r2SCAN meta-GGA predicts that Mg2Ir5B2As (P4/mbm) has a principal EFG component Vzz at the Mg site of 0.86 ×10²¹ V/m², an EFG asymmetry (Mg) of 0.01, a Mg quadrupolar coupling constant CQ (absolute value) of 4.15 MHz, a highest ν_NQR(Mg) of 1.24 MHz, a principal EFG component Vzz at the B site of 0.39 ×10²¹ V/m² and an EFG asymmetry (B) of 0.79.

r2SCAN meta-GGA predicts that La2YInO6 (P2_1/c) has an average electron effective mass of 0.64 mₑ.

r2SCAN meta-GGA predicts that HfGeS (I4/mmm) has a ħω_p (intraband, unscreened) of 5.19 eV, a smallest principal Drude plasma energy ħω_p of 1.72 eV, an energy of the lowest plasmon mode of 20.02 eV, a solar energy absorption of an opaque layer of 49 %, a luminous transmittance of a 10 nm thick film of 36 % and a width of the photon-energy range with hyperbolic dispersion of 0.92 eV.

r2SCAN meta-GGA gives the 193Ir Mössbauer spectrum of ZrIrPtIn (I-4m2) a δIS (Ir, rel. to Ir metal) of -0.31 mm/s.